Calculated properties

1. ZrGeO$_4$ (space group I4$_1$/a, tetragonal), +6.75% shear strain between [100] and [001]: DFT-HSE06 computed lowest direct bandgap 5.887 eV, ΔE vs. the undeformed cell 12.08 meV per atom, shear stress component 5.440 GPa